First-principles data

| crystal | system | theory | remark | O 1s binding energy shift in the initial-state approximation, relative to the O mean in the pristine film [eV] | initial-state chemical shift of the O 1s XPS binding energy from the same atom's defect-free value [eV] |
|---|---|---|---|---|---|
| melt-quenched amorphous InGaZnO₄ (quench rate 3 K/ps) | O atom (bonded to 1 In and 3 Zn; 3.30 Å from the defect) at an O vacancy (charge 0; the missing O was bonded to 1 Ga and 3 Zn; nearest metals Ga at 1.6 Å, Zn at 1.8 Å, Zn at 1.8 Å, Zn at 3.1 Å and Ga at 3.4 Å) | DFT-r2SCAN | not checked against measurements; a learned potential made the glass; with the core hole its sign may differ | -0.08 | -0.12 |